Computed values

According to GGA-PBEsol, NaP(001) (space group P2_12_12_1) (film thickness 10.0 Å) has a specific surface energy of 0.33 J/m². According to GGA-PBEsol, Ti2Si(10-10) (space group P-62m) (film thickness 17.7 Å) has a specific surface energy of 2.56 J/m².